DFT results

Mo (110), bare, reaction [C4H9S]* + SiH3(NiPr2) → NiPr2* + [C4H9S]SiH3 (SiH3(NiPr2) = (diisopropylamino)silane) at a full inhibitor layer of butanethiol (bound by BuSH → C4H9S* + ½ H2; 5.9 per nm²), 1.54 nm² supercell, gas pressure 10 Pa / transition-state theory on r²SCAN+rVV10 (remark: not checked against measurements; from a constrained structure, not a true saddle; with estimated vibrations) / lg(A/s⁻¹) for the forward reaction of the adsorbed reactant, T = 250 °C: 12.0 / log10(k/s⁻¹) from the adsorbed state at 250 °C: -58.9
hydroxylated m-HfO2(-111), OH_t = 2.3 nm⁻² and OH_br = 2.3 nm⁻² (t = terminal, br = bridging), reaction O-H* + MoOCl4 → O-MoOCl3* + HCl (first ligand exchange), surface cell area 1.31 nm² / transition-state theory on r²SCAN+rVV10 (remark: this method missed its lab check on barriers; a lower path may exist) / log10 of the surface reaction rate constant in s⁻¹, starting from the adsorbed state, at 100 °C: 5.0 / log10 of the surface reaction rate constant in s⁻¹, starting from the adsorbed state, at 200 °C: 6.6 / log10 of the surface reaction rate constant in s⁻¹, starting from the adsorbed state, at 300 °C: 7.7 / log10 of the surface reaction rate constant in s⁻¹, starting from the adsorbed state, at 400 °C: 8.4